First-principles data

Task: estimate the PBEsol result for the (100) CsZnInP₂ surface in #12 (13.3 Å slab).
Answer: specific surface energy 0.5 J/m²